First-principles data

Crystal  Space group  System  Method  Lattice constant a [Å]  Lattice constant b [Å]  Lattice constant c [Å]  Mean distance from the doped site to its 4 nearest neighbours [Å]  Change in volume per atom [%]
Ga2Al4N5As  Cm  O incorporated on the N sublattice (site 2 of 5), 1 out of 10  r²SCAN  18.91  3.215  5.080  2.107  4.430